DFT results

At the r2SCAN on HSE06 geometries level, a Ge dopant on a N site (GeN) in beta-Si$_{3}$N$_{4}$ (charge +2, spin 1/2, on the N site with 3 Si at a mean 1.73 Å, about C1 symmetry, nucleus: N with 3 Si at 1.71 to 1.74 Å, 2.95 Å from the atom with the most spin) (remark: this charge is never the stable one) shows a C$_{Q}$(¹⁴N) of -1.65 MHz and a local spin population from Voronoi analysis of 0.081 electrons.
According to r2SCAN on HSE06 geometries, a Co interstitial ($\mathrm{Co_{i}}$) in Ga1 N1 (charge +2, spin 3/2, about C3v symmetry, nucleus: N with 4 Ga at 2.00 to 2.09 Å and 1 Co at 2.04 Å, 2.04 Å from the atom with the most spin, mean of 3 alike) (remark: the sign means little, as η is near 1) has a C$_{Q}$(¹⁴N) of -0.56 MHz.